r2SCAN+rVV10 gives La3RhBi (Cmcm) an occupation n_5d per La atom of 2.1, a barycentre of the filled part of the La 5d band referenced to the Fermi energy of -1.91 eV, an occupation n_4f per La atom of 0.2, a barycentre of the filled part of the La 4f band referenced to the Fermi energy of -1.72 eV, an occupation n_4d per Rh atom of 8.3 and a barycentre of the filled part of the Rh 4d band referenced to the Fermi energy of -2.79 eV.
r²SCAN gives LaMnIrGe2 (I-4m2) an occupation n_5d per Ir atom of 8.1, a barycentre of the filled part of the Ir 5d band referenced to the Fermi energy of -3.06 eV, an occupation n_4s per Ge atom of 1.4, a barycentre of the filled part of the Ge 4s band referenced to the Fermi energy of -9.39 eV, an occupation n_4p per Ge atom of 3.0 and a barycentre of the filled part of the Ge 4p band referenced to the Fermi energy of -3.53 eV.
r²SCAN gives barium metastannate (R-3, no. 148) an occupation n_2p per O atom of 5.2 and an occupied O 2p band centre relative to the VBM of -1.48 eV.
r2SCAN+U gives Ac2CuRuO6 (I4/m, no. 87) an occupation n_3d per Cu atom of 9.3, a barycentre of the filled part of the Cu 3d band referenced to the Fermi energy of -4.40 eV, an occupation n_6d per Ac atom of 1.0, a barycentre of the filled part of the Ac 6d band referenced to the Fermi energy of -4.80 eV, an occupation n_5f per Ac atom of 0.4 and a barycentre of the filled part of the Ac 5f band referenced to the Fermi energy of -4.36 eV.